formula & system & method & remark & mean Bader charge of the interlayer's C atoms [e] & shortest C-Cu distance [Å] \\
\hline
junction of two fcc Cu(001) electrodes with 7 C atoms per nm² between them & stack given from the bottom upwards, close-packed rows aligned & r2SCAN & an idealized interface & -0.52 & 1.99 \\